Calculated properties

## C4VMo7 (P3m1)
RPA@r²SCAN results
excess enthalpy over a mechanical mixture of P-3m1 CV2 and P-3m1 CMo2: -5.337 meV/atom